Simulation summary

Y₆C₂PS₃ (C2/m) | MACE-MPA-0 (machine-learned potential) | bulk modulus: 94 GPa
(100)-oriented Au₃Al₂ surface (Pnma), 6.0 Å thick film | LDA | calculated band gap Eg: 0.00 eV
(110)-oriented TiTaNbRh surface (P4mm), 4.5 Å thick film | r²SCAN | mean nearest-neighbour (NN) spacing: 2.579 angstrom | height difference between the highest and lowest nuclei in the film: 2.212 angstrom | minimum distance between any two atoms: 2.527 angstrom
CaRh₂Ge₂ (P4/nmm), point defect V_Rh⁰ (4-fold site), 30-atom host supercell, chemical potentials taken from the elemental phases | AM05 (remark: doubtful: it includes the strain energy of another functional's geometry) | E_form: 1.83 eV
(101̄0)-oriented WPt₅ surface (R32), 5.5 Å thick film | HSE (remark: doubtful: it includes the strain energy of another functional's geometry) | γ_surf: 2.20 J/m^2
CoAlCl₆ (C2) | rVV10 | formation energy: -1.29 eV/atom
LaScCu₄ (P6/mmm) | GGA-PBEsol | bulk modulus: 88 GPa
TaSn₃SSe₇ (Pm), isolated sheet, 2 layers thick | r²SCAN+D3(BJ) | density of states N(E) averaged over approximately EF ± 0.2 eV: 0.147 states/eV per atom
Cs2Al2P2S (C2/m), (010) surface, 9.9 Å film | HISS+SOC | calculated band gap Eg: 2.56 eV
RbNaSe (P4/nmm) | GGA-PBEsol | formation energy: -1.08 eV/atom
Mn₂Co₃Ga (P3̄m1), point defect Al_Ga, 1 in every 6 substituted | r²SCAN | density of states N(E) averaged over approximately EF ± 0.4 eV: 0.791 states/eV per atom | spin polarization near the Fermi level: 26.75 % | total magnetization of the cell: 50 μB | maximum local spin moment: 3.079 μB
(110)-oriented In₂SbBi surface (I4̄2d), 4.7 Å thick film | HSE | ionisation energy: 4.90 eV
Ti₆InBi (Amm2), point defect In_Ti⁰ (site 4 of 4), 32-atom host supercell, chemical potentials taken from the elemental phases | PET-OMat-S (machine-learned potential) | E_form: 0.47 eV
(100)-oriented MnRh₅Cu₂ surface (I4/mmm), 3.8 Å thick film | r²SCAN | density of states N(E) averaged over approximately EF ± 0.2 eV: 1.058 states/eV per atom | spin polarization near the Fermi level: -35.99 % | maximum local spin moment: 4.300 μB
(110)-oriented Sc₂PdCu surface (P4/mmm), 9.2 Å thick film | GGA-PBEsol | WF: 3.54 eV
CaPdAlSi₂ (I4̄m2), point defect V_Pd⁰, 45-atom host supercell, chemical potentials taken from the elemental phases | SCAN+rVV10 (remark: doubtful: it includes the strain energy of another functional's geometry) | E_form: 2.52 eV
Hf6PtGe2 (P31m), Au substituting for Pt, 1 in 6 | LDA | density of states N(E) averaged over approximately EF ± 0.4 eV: 0.880 states/eV per atom
MgBeZn₂O₄ (I4̄2m) | BEEF-vdW | hole effective mass (harmonic mean over directions): 0.894 m_0
WAlO₄ (C2/m), point defect Fe_Al, 1 in every 8 substituted | LDA+U | total magnetization of the cell: 4.998 μB | maximum local spin moment: 4.064 μB
(100)-oriented CoPd₃ surface (I4/mmm), 7.6 Å thick film | mBEEF | WF: 4.87 eV
Ge2Sb4S3Te5 (Cm), Cu substituting for Ge (site 2 of 2), 1 in 6 | HSE (remark: doubtful) | total magnetization of the cell: 0.500 μB | maximum local spin moment: 0.068 μB
AcHO₂ (P2₁) | GGA-PBEsol (remark: doubtful) | hole effective mass (harmonic mean over directions): 1.748 m_0
Ca₂NCl (P6₃/mmc), point defect V_Cl⁰, 32-atom host supercell, chemical potentials taken from the elemental phases | LDA (remark: doubtful: it includes the strain energy of another functional's geometry) | E_form: 5.17 eV
Zn6S3Se2Te (P3m1), Cu substituting for Zn (site 4 of 6), 1 in 18 | r²SCAN (remark: doubtful) | total magnetization of the cell: 0.251 μB | maximum local spin moment: 0.145 μB